Simulation summary

We ran HSE06 on an aluminum atom occupying a silicon lattice site in PdCoSi (P4/nmm, tetragonal) (substitution level 1/8) and found that its average DOS within approximately ±0.4 eV of the Fermi level is 0.193 states/eV per atom, its spin polarisation in the vicinity of the Fermi level is -47.97 %, its net spin magnetisation per cell is 8.164 μ_B and its maximum atom-resolved spin moment is 1.533 μ_B.

We ran PBEsol on a (10-11) film of Ni₆Nb₂Ta₅ (roughly 8 angstroms thick, using the ordered phase's crystallographic axes, outermost niobium atoms replaced by vanadium) and found that its calculated VBM–CBM gap is 0.00 eV.

When Ga₈Se₅S₃ (P3m1, trigonal) is calculated with r²SCAN+D3(BJ), the a-axis length is 3.690 Å and the cell length c is 31.78 Å.

When In5Al3P8 (Cm) is calculated with DD-r²SCANH, the calculated largest energy gap near the Fermi level is 2.216 eV and the calculated E_LUMO − E_HOMO is 2.216 eV.

When a sheet of Cr₂Te₂BrI (Pmm2, orthorhombic) (2 ML) is calculated with r²SCAN+D3(BJ), the average distance from each atom to its closest neighbor is 2.661 Å, the thickness between the outermost atoms is 14.11 Å and the average layer-to-layer distance is 8.099 Å.

We ran HSE06 on Bi substituting for Ti in C54 TiSi2 (Fddd) (1 in 12) and found that its energy of substitution is 6.42 eV.

When a neutral H interstitial in InAl5As5Sb (Cm) (36-atom cell, from the pure elements) is calculated with PET-OMat-S (machine-learned potential), the energy of formation is 1.03 eV.

When In substituting for Cd in Cd2MnSbO6 (C2/m) (1 in 8) is calculated with r²SCAN+rVV10 (remark: not the ground state), the net spin magnetisation per cell is 17 μ_B and the maximum atom-resolved spin moment is 3.742 μ_B.

When the (101̄0) surface plane of GaIrV (P6̄2m, hexagonal) (film 18.6 angstroms in thickness) is calculated with r²SCAN+rVV10 (remark: doubtful: the cells may be in different spin or electronic states, so their differences needn't come from the stated change), the average DOS within approximately ±0.2 eV of the Fermi level is 0.665 states/eV per atom.

We ran PET-OMAD-S (machine-learned potential) on the (010) surface of Rb2AgTaS4 (Fddd) (10.1 Å film) and found that its surface energy is 0.23 J m⁻².

When the (010) surface of AgZnInSe3 (Cm) (8.3 Å film) is calculated with sX-LDA, the calculated direct band gap is 1.967 eV.

We ran PET-OMat-S (machine-learned potential) on the (110) surface plane of Fe₂MnGe (F4̄3m, cubic) (film 7.9 angstroms in thickness) and found that its surface energy is 1.57 J m⁻².

When the (101) surface plane of Mo₄Sc₃ (I4/mmm, tetragonal) (film 9.4 angstroms in thickness) is calculated with HISS (remark: doubtful: it includes the strain energy of another functional's geometry), the surface energy is 2.22 J m⁻².

We ran mBEEF on a rhenium atom occupying an indium lattice site in rock salt indium(III) arsenide (Fm3̄m, cubic) (substitution level 1/16) (remark: doubtful) and found that its average DOS within approximately ±0.4 eV of the Fermi level is 0.435 states/eV per atom.

We ran r²SCAN on the (101) surface plane of TiZr₂O₆ (P4₂/mnm, tetragonal) (film 8.5 angstroms in thickness) and found that its conduction band minimum below the vacuum level is 3.91 eV.

When the (110) surface plane of Au₂Cs₃Br (P4/mmm, tetragonal) (film 5.9 angstroms in thickness) is calculated with HSE06, the surface energy is 0.12 J m⁻².